Computed values

At the r2SCAN level, Ta6CrOsRu4 [Immm] shows a lattice constant a of 4.389 Å, a lattice constant b of 6.421 Å, a lattice constant c of 13.23 Å, a density of 15.43 g/cm³, a mean distance to the nearest neighbour of 2.690 Å and a shortest distance from Ru to its first shell of neighbours of 2.698 Å.